Calculated properties

With DFT (PBEsol), we obtain for TaWMo$_{4}$ [Cmmm] (biaxially strained by -3% in the (010) plane, cell otherwise fixed) a lowest optical phonon at the zone centre (negative if imaginary) of 153.8 cm⁻¹.
Calculations on indium(II) sulfide (InS) [Pnnm] (biaxially strained by +1% in the (001) plane, cell otherwise fixed) with PBEsol+D3 (remark: doubtful: it relaxed to a cell whose proportions differ from the given one's by over 8%) yield an energy relative to the unstrained cell of 1.729 meV/atom and a mean in-plane stress, positive in tension of 1.199 GPa.